{"formula": "polar orthorhombic (Pca21) HfO2 with Sc on 3.12% of the cation sites and Ta on 3.12% of the cation sites", "case": "stress-free, one quasi-random Hf30ScTaO64 cell, single domain, axis 1 the long one and 3 along the polarization as counted from fluorite", "xc": "HSE06", "remark": "not checked against measurements", "stiffness coefficient C44 [GPa]": 99, "stiffness coefficient C55 [GPa]": 91, "stiffness coefficient C66 [GPa]": 135}
{"formula": "amorphous indium gallium zinc oxide with an atomic ratio of In:Ga:Zn = 1:3:2", "case": "O atom (bonded to 2 Ga and 1 Zn; 2.50 Å from the defect) at an O vacancy holding two H (charge 0; as two H on metals; the missing O was bonded to 2 In and 1 Ga; nearest metals In at 1.8 Å, Ga at 1.8 Å, In at 2.3 Å, Ga at 3.1 Å and Ga at 3.2 Å)", "xc": "LAK on r²SCAN geometries", "remark": "such values missed their lab check; a learned potential made the glass", "¹⁷O quadrupole coupling constant (C_Q) [MHz]": 5.12}
{"formula": "aqueous Si–Si hydrolysis of the silicon model cluster Si(OH)₃–SiH₃", "case": "associative route in pure H₂O, 2 explicit waters in addition to the reactants", "xc": "ωB97M-V/SMD//B3LYP-D4", "remark": "this method missed its lab check", "electronic energy of the pre-reaction complex with respect to the separated reactants [kJ/mol]": -43.0, "electronic energy of the first saddle point (Si–O bond making with 2 H transfers) relative to the separated-reactant asymptote [kJ/mol]": 34.6, "electronic energy of intermediate 1 (adduct) referenced to the infinitely separated reactants [kJ/mol]": 33.4, "second-step (H transfer) transition-state electronic energy relative to the reactants at infinite separation [kJ/mol]": 33.4, "ΔE_elec of INT2 (adduct) vs. separated reactants [kJ/mol]": 6.4, "electronic energy of the third transition state relative to the separated reactants (Si-Si breaks) [kJ/mol]": 59.7}
{"formula": "amorphous Si3N4 with 4.3 NH2 and 4.3 NH per nm²", "case": "reaction N-H* + SiH3(nBu) → N-SiH2(nBu)* + H2 (SiH3(nBu) = butylsilane), 1.16 nm² cell", "xc": "r²SCAN+rVV10", "remark": "one patch of a glass that a learned potential made; the slab has a lower form", "H-H separation at the saddle point (bond formed in the reaction) [angstrom]": 1.17, "Si–N separation at the saddle point for the bond that forms [angstrom]": 1.85, "N–H separation at the saddle point for the bond that breaks [angstrom]": 1.21, "Si–H separation at the saddle point for the bond that breaks [angstrom]": 1.87, "lower limit on the imaginary-mode wavenumber at the TS [cm⁻¹]": 1264, "ZPE correction to the transition-state energy, relative to the separated reactants [eV]": -0.08}
{"formula": "free-standing (112) slab of tetragonal (P42/nmc) HfO₂ with 6 cation layers", "case": "pristine surface, fixed symmetry, indexed using lattice parameters 3.6, 3.6 and 5.2 Å", "xc": "r²SCAN on r²SCAN+rVV10 geometries", "remark": "not checked against measurements", "total energy of the corresponding bulk phase relative to the bulk m-phase (P21/c) [meV per cation]": 147.5}
{"formula": "SiH(NMe2)3 adsorbed on bare TiN(100)", "case": "coverage 0.86 × 10¹⁴ cm⁻², molecular state", "xc": "r²SCAN+rVV10", "shortest N_ads–Ti_surf bond distance [angstrom]": 2.29, "shortest H_ads–Ti_surf bond distance [angstrom]": 1.86, "shortest Si_ads–N_surf bond distance [angstrom]": 1.81, "largest Δd(Si-N) on adsorption [angstrom]": 0.250, "largest Δd(Si-H) on adsorption [angstrom]": 0.169, "largest Δd(C-N) on adsorption [angstrom]": 0.029}
{"formula": "amorphous indium gallium zinc oxide with an atomic ratio of In:Ga:Zn = 3:1:1", "case": "O atom (bonded to 1 In, 1 Ga and 2 Zn; 2.93 Å from the defect) at an O vacancy holding one H (charge -1; as H on metal; the missing O was bonded to 2 In and 2 Zn; nearest metals Ga at 1.6 Å, In at 1.6 Å, Zn at 2.1 Å, Ga at 3.2 Å and Zn at 3.4 Å)", "xc": "LAK on r²SCAN geometries", "remark": "such values missed their lab check; a learned potential made the glass; it may ionize in a larger cell; metals trap two of the electrons, and in HSE06 such forms are almost never as stable as charge +1; the sign means little, as η is near 1", "¹⁷O quadrupole coupling constant (C_Q) [MHz]": 2.42}
{"formula": "Cu substituting for Si at the Σ19 (331)[1-10] symmetric tilt grain boundary in diamond-cubic Si", "case": "substituting for Si 2.2 Å from the boundary plane, charge 0, one solute atom per 0.97 nm²", "xc": "r2SCAN", "remark": "not checked against measurements", "energy change on moving the solute from a substitutional site in bulk Si to the segregation site [eV]": -0.28}